Simulation summary

optB86b-vdW on r2SCAN geometries run on RhSi in Pnma, Cd on Si's site, rich limits set by the pure elements or spontaneous vacancies, ignoring other compounds (remark: not checked against measurements) finished: solution energy (Rh-rich, Cd from bulk Cd) = 0.99 eV, solution energy (Si-rich, Cd from bulk Cd) = 2.56 eV
DFT-r2SCAN run on amorphous indium gallium oxide with an atomic In:Ga ratio of 1:2, O atom (bonded to 2 In and 2 Ga at 1.87 to 2.33 Å), quenched structure 4, no defects (remark: such values missed their lab check; a learned potential made the glass) finished: quadrupole coupling C_Q of ¹⁷O = -1.76 MHz, field-gradient asymmetry η = 0.47
DFT-r2SCAN run on TiB₂ in P6/mmm, Ta diffusion via vacancies, on the Ti sublattice, in a pair with one Ti vacancy (remark: this method missed its lab check; may not be converged with the cell's size) finished: activation energy of diffusion at a fixed vacancy concentration = 7.38 eV
DD-PBE0 on HSE06 geometries run on A-type La₂O₃, nearest-neighbor N_O–Si_La pair, charge +3, spin 1/2, on the O site with 4 La at a mean 2.39 Å, about C1 symmetry, nucleus: N with 1 O at 1.36 Å, 1 Si at 1.82 Å and 2 La at 2.71 to 3.01 Å, part of the defect and with the most spin finished: isotropic ¹⁴N hyperfine coupling a = 27.3 MHz, axial ¹⁴N hyperfine coupling b (A∥ = a + 2b) = 33.3 MHz, quadrupole coupling eQVzz/h of ¹⁴N = -5.11 MHz, net spin on the atom (in its Voronoi cell) = 0.642 electrons
DFT-HSE06 run on SiO₂ on (110) silicon, O atom (bonded to 1 B at 1.36 Å and 1 Si at 1.62 Å with an angle of 130°; bonded to the added B; 5.2 Å into the amorphous SiO2 from the interface) at a Si dangling bond (backed by three O) with B in place of the Si (charge 0; 4.1 Å into the amorphous SiO2 from the interface) in a stack (remark: one small model of the interface) finished: intrinsic-atomic-orbital (IAO) charge of O (ground state) = -0.71 e
ωB97M-V//ωB97X-D3(BJ) run on gas-phase electron-impact dissociative ionization of WCl₅·py to neutral WCl₄·py + Cl⁺, with 2 electrons outgoing, py: pyridine (remark: not checked against measurements) finished: thermochemical threshold energy at 0 K = 15.61 eV
r2SCAN with HSE06 band edges run on zircon (ZrSiO₄), Ta_Si, chemical potentials referenced to the elemental phases (remark: not converged with the cell's size; not checked against measurements) finished: formation energy with Fermi level in mid gap = 1.56 eV, most stable charge with Fermi level in mid gap = 1 e
DFT-r2SCAN run on MgZnO₂ (Pmc21) with 12.5% of the Mg sites occupied by Ce (2.6×10²¹ cm⁻³), ordered alloy phase, periodic dopants in the neutral charge state, lattice vectors of the r2SCAN-relaxed undoped host (remark: not checked against measurements) finished: mean linear lattice strain if the cell were freed = 1.583 %, lattice strain along a if the cell were freed = 2.159 %, lattice strain along b if the cell were freed = 1.264 %, lattice strain along c if the cell were freed = 1.327 %, linear lattice strain per dopant density = 5.98 Å³, calculated change in the band gap from the dopants' lattice strain alone = -0.134 eV
DFT-r2SCAN run on amorphous In-Ga oxide (In:Ga = 1:1), In atom (bonded to 7 O; 2.66 Å from the defect) at interstitial H (charge +1; as a hydroxyl; nearest metals Ga at 2.4 Å, Ga at 2.5 Å, In at 2.6 Å, In at 2.6 Å and In at 2.7 Å) (remark: such values missed their lab check, which had only other elements; a learned potential made the glass; the sign means little, as η is near 1) finished: quadrupole coupling C_Q of ¹¹⁵In = -96 MHz, field-gradient asymmetry η = 0.95
HSE06 on r2SCAN geometries run on amorphous indium zinc oxide with an atomic In:Zn ratio of 1:5, O atom (neighbours Zn at 1.93 Å (which has 3 O), Zn at 1.94 Å (4 O), Zn at 2.01 Å (4 O), Zn at 2.13 Å (4 O); 1.95 Å from the defect) at an O vacancy (charge +2; the missing O was bonded to 4 Zn; nearest metals Zn at 2.1 Å, Zn at 2.4 Å, Zn at 2.5 Å, Zn at 3.1 Å and Zn at 3.2 Å) (remark: such values missed their lab check; a learned potential made the glass; includes a lasting rearrangement of the glass; the sign means little, as η is near 1) finished: quadrupole coupling C_Q of ¹⁷O = 1.78 MHz, field-gradient asymmetry η = 0.94
DFT-r2SCAN run on C-type Y₂O₃, vacancy-assisted diffusion of substitutional Zr on Y sites, path: the lowest for long-range travel, charge -2 (remark: a rival form or path lies close; not checked against measurements) finished: migration barrier at a hydrostatic volume change of -1.5% = 3.443 eV, migration barrier at a hydrostatic volume change of +1.5% = 3.290 eV, migration barrier at -2% biaxial strain in the (001) plane in the most favourable orientation = 3.226 eV, migration barrier at +2% biaxial strain in the (001) plane in the most favourable orientation = 2.905 eV, migration barrier at -1% strain under uniaxial stress along [110] in the most favourable orientation = 3.376 eV, migration barrier at +1% strain under uniaxial stress along [110] in the most favourable orientation = 3.276 eV
rev-vdW-DF2 run on Ir(PF₃)₄ on P-precovered Ir(111) (5.0 P/nm²), 1.61 nm² surface supercell (remark: this method missed its lab check on clean surfaces) finished: formation energy (against Ir(s), HF(g), PH3(g) and H2(g)) = -8.18 eV
r2SCAN-D4//ωB97X-D3(BJ) run on insertion channel of the gas-phase GeH₂ + B(CH₃)₃ reaction leading to CH₃B(CH₃)GeH₂CH₃ finished: reaction enthalpy at 298 K = -141.0 kJ/mol
DFT-HSE06 run on monoclinic HfO₂ in P2₁/c, nearest-neighbor La_Hf–Ta_Hf pair, charge +1, spin 1/2, about C1 symmetry, nucleus: La with 7 O at 2.29 to 2.42 Å, part of the defect, 2.35 Å from the atom with the most spin finished: net spin on the atom (in its Voronoi cell) = 0.023 electrons, net s spin on the atom (in its PAW sphere) = 0.003 electrons, net p spin on the atom (in its PAW sphere) = 0.015 electrons, net d spin on the atom (in its PAW sphere) = 0.003 electrons, net f spin on the atom (in its PAW sphere) = 0.003 electrons
DFT (LDA) run on layered hexagonal (held flat) ZnO with Co on 8.33% of the cation sites, stress-free, one quasi-random Zn44Co4O48 cell (remark: not checked against measurements; a structure has almost no gap, so the k-mesh may be too coarse) finished: energy relative to the wurtzite phase = 121.1 meV per formula unit
LC-ωPBE-D3(BJ)/SMD//B3LYP-D4 run on aqueous cleavage of the Si-O bond of SiF-O at a corner of the prism Si6O9, on the edge between its two triangles, whose other corners bear H (a cluster model of SiO2) by OH⁻, associative attack at 1 molar etchant, with 3 more water molecules included explicitly (remark: this method missed its lab check) finished: Gibbs energy of the reactant complex relative to the separated reactants (25 °C) = 40.5 kJ/mol, Gibbs energy of the first transition state relative to the separated reactants (Si-O forms and H transfer, 25 °C) = 52.6 kJ/mol, Gibbs energy of the intermediate relative to the separated reactants (adduct, 25 °C) = -43.7 kJ/mol, Gibbs energy of the second transition state relative to the separated reactants (Si-O breaks, 25 °C) = 6.6 kJ/mol, Gibbs energy of the product complex relative to the separated reactants (25 °C) = -38.3 kJ/mol